DFT results

compound & symmetry & case & functional & remark & result \\
\hline
Ta8W & No. 139 & neutral tantalum vacancy (14-fold site), 27-atom simulation cell, W-rich chemical potentials & DFT-PBEsol & - & formation energy E_f 3.87 eV \\
MnAu4Ag & No. 123 & - & SCAN+rVV10 & not the ground state; doubtful: it includes the strain energy of another functional's geometry & E_form -0.19 eV/atom \\
orthorhombic BeSiN2 & Pna21 & Ge substituting for Si, 1 in 8 & hybrid DFT (HSE06) & - & calculated widest band gap in the vicinity of the Fermi level 6.473 eV; calculated energy separation between the highest filled and lowest empty states 6.473 eV \\
KLiZnO2 & C2/m & Fe substituting for Zn, 1 in 6 & DFT (r2SCAN) & - & lattice constant a 10.76 angstrom; lattice parameter b 3.338 angstrom; lattice constant c 8.213 angstrom; doped-site bond distance d_avg, averaged over the 4 nearest neighbours 2.029 angstrom; volumetric strain based on volume per atom 0.539 % \\